diamond cubic Si, Sb_Si–V_Si pair, charge 0, spin 1/2, about Cs symmetry, nucleus: Si with 3 Si at 2.34 to 2.35 Å and 1 Sb at 2.59 Å, 6.02 Å from the atom with the most spin | DD-PBE0 on HSE06 geometries (remark: the ground state is unsure) | spin-up minus spin-down electron count in the atom's Voronoi cell: 0.038 electrons